{"formula": "Y2PdAuGa4", "sg": "Amm2", "xc": "r2SCAN meta-GGA", "stiffness coefficient c11 [GPa]": 161, "stiffness coefficient c12 [GPa]": 86.9, "stiffness coefficient c13 [GPa]": 49.9, "stiffness coefficient c22 [GPa]": 187, "stiffness coefficient c23 [GPa]": 60.6, "stiffness coefficient c33 [GPa]": 203}
{"formula": "K2Li3GaO4", "sg": "P21/c", "xc": "r2SCAN meta-GGA", "stiffness coefficient c46 [GPa]": 4.1}
{"formula": "CsLa2CuSe4", "sg": "Cmcm", "xc": "r²SCAN+rVV10", "stiffness coefficient c44 [GPa]": 18.5, "stiffness coefficient c55 [GPa]": 22.4, "stiffness coefficient c66 [GPa]": 34.2}
{"formula": "Chevrel phase HoMo6Se8", "xc": "r2SCAN meta-GGA", "stiffness coefficient c15 [GPa]": 2.9}
{"formula": "C28H24CoN4O10", "sg": "P-1", "xc": "r²SCAN+rVV10", "stiffness coefficient c24 [GPa]": -3.4, "stiffness coefficient c25 [GPa]": 0.2, "stiffness coefficient c26 [GPa]": 6.6, "stiffness coefficient c34 [GPa]": -5.2, "stiffness coefficient c35 [GPa]": -21.3, "stiffness coefficient c36 [GPa]": 4.4}
{"formula": "PdIrF6", "sg": "R-3", "xc": "r2SCAN meta-GGA", "stiffness coefficient c15 [GPa]": -4.8}
{"formula": "K2C6O4Br2·2H2O", "sg": "P21/c", "xc": "r²SCAN+rVV10", "stiffness coefficient c11 [GPa]": 30.6, "stiffness coefficient c12 [GPa]": 15.4, "stiffness coefficient c13 [GPa]": 15.0, "stiffness coefficient c22 [GPa]": 52.5, "stiffness coefficient c23 [GPa]": 20.5, "stiffness coefficient c33 [GPa]": 53.7}
{"formula": "AgPd(IO3)3", "sg": "P-1", "xc": "r2SCAN meta-GGA", "stiffness coefficient c44 [GPa]": 9.4, "stiffness coefficient c55 [GPa]": 15.0, "stiffness coefficient c66 [GPa]": 19.6, "stiffness coefficient c14 [GPa]": 0.8, "stiffness coefficient c15 [GPa]": 6.5, "stiffness coefficient c16 [GPa]": 2.8}
{"formula": "Tb2B2C3", "sg": "Cmmm", "xc": "r2SCAN meta-GGA", "remark": "elastically unstable", "stiffness coefficient c11 [GPa]": 294, "stiffness coefficient c12 [GPa]": -4.8, "stiffness coefficient c13 [GPa]": 104, "stiffness coefficient c22 [GPa]": 650, "stiffness coefficient c23 [GPa]": 27.5, "stiffness coefficient c33 [GPa]": 277}
{"formula": "Au7Al5", "sg": "C2/m", "xc": "r2SCAN meta-GGA", "stiffness coefficient c46 [GPa]": 17.0}
{"formula": "Sr3ZnIn", "sg": "Cmcm", "xc": "r2SCAN meta-GGA", "stiffness coefficient c11 [GPa]": 48.8, "stiffness coefficient c12 [GPa]": 14.1, "stiffness coefficient c13 [GPa]": 7.3, "stiffness coefficient c22 [GPa]": 32.1, "stiffness coefficient c23 [GPa]": 13.6, "stiffness coefficient c33 [GPa]": 48.8}
{"formula": "Mg4In3Sn2", "sg": "P-1", "xc": "r2SCAN meta-GGA", "stiffness coefficient c11 [GPa]": 66.5, "stiffness coefficient c12 [GPa]": 35.6, "stiffness coefficient c13 [GPa]": 37.8, "stiffness coefficient c22 [GPa]": 71.1, "stiffness coefficient c23 [GPa]": 38.9, "stiffness coefficient c33 [GPa]": 62.3}
{"formula": "Ba2ZnSn", "sg": "P2_1/m", "xc": "r2SCAN meta-GGA", "stiffness coefficient c11 [GPa]": 36.7, "stiffness coefficient c12 [GPa]": 15.8, "stiffness coefficient c13 [GPa]": 14.8, "stiffness coefficient c22 [GPa]": 44.5, "stiffness coefficient c23 [GPa]": 19.6, "stiffness coefficient c33 [GPa]": 36.8}
{"formula": "C14H18CdO12S2", "sg": "P-1", "xc": "r²SCAN+rVV10", "stiffness coefficient c45 [GPa]": -5.3, "stiffness coefficient c46 [GPa]": -0.2, "stiffness coefficient c56 [GPa]": -2.4}
{"formula": "C6H18Cl2N18NiO4", "sg": "P3", "xc": "r²SCAN+rVV10", "stiffness coefficient c15 [GPa]": 0.3}
{"formula": "Sn3SeS3", "sg": "P21/m", "xc": "r²SCAN+rVV10", "stiffness coefficient c11 [GPa]": 27.6, "stiffness coefficient c12 [GPa]": 22.1, "stiffness coefficient c13 [GPa]": 14.4, "stiffness coefficient c22 [GPa]": 84.4, "stiffness coefficient c23 [GPa]": 13.6, "stiffness coefficient c33 [GPa]": 43.1}